DFT results

Within RPBE, Mg17TlAl11(110) surface (Cm) is found to have an Ead of N using RPBE of -0.66 eV. The (10-10) surface of GdFeNi4 (P-6m2) was studied in RPBE, where its Ead of N using RPBE equals -0.81 eV. Within RPBE, Y3RhGa3 (Cmcm) (remark: −1.22 eV and −2.13 eV on other faces) is found to have an Ead of N using RPBE of -1.42 eV. Within RPBE, Nb2MoB2(201) surface (P4/mbm) is found to have an Ead of N using RPBE of -1.39 eV. Ni2ZnSb(110) surface (Fm-3m) was studied in RPBE, where its Ead of N using RPBE equals 1.18 eV. Fe6CoSi(100) surface (P4/mmm) was studied in RPBE, where its Ead of N using RPBE equals -1.03 eV. Within RPBE, Y3SnSe2 (C2/m) is found to have an Ead of N using RPBE of -0.05 eV. Within RPBE, MgTi3Co4(0001) surface (R-3m) is found to have an Ead of N using RPBE of -1.66 eV. The (001) surface of ZrCo2B2 (I4/mmm) was studied in RPBE, where its Ead of N using RPBE equals -1.97 eV. Within RPBE, Li2CuAs(0001) surface (P63/mmc) is found to have an Ead of N using RPBE of 1.89 eV. Within RPBE, the (100) surface of Hf3ZrC4 (Pm-3m) is found to have an Ead of N using RPBE of 0.06 eV. Within RPBE, Ti2InN MAX phase(10-10) surface is found to have an Ead of N using RPBE of -0.94 eV.